DFT results

low-density a-InGaZnO4 (ρ = 5.24 g/cm³), O atom (neighbours Ga at 1.82 Å (which has 4 O), Zn at 2.01 Å (4 O), Zn at 2.01 Å (4 O), Zn at 2.09 Å (4 O)), defect-free, quenched sample 4, 1 eV broadening, energy scale calibrated to ZnO's measured peak | LAK with a full core hole on r2SCAN geometries (remark: such values missed their lab check; a learned potential made the glass) | O K-edge onset energy (σ = 0.25 Mb): 532.36 eV | O K-edge absorption centroid position in the 528–548 eV window: 538.46 eV | O K-edge NEXAFS peak energy (sole peak): 535.6 eV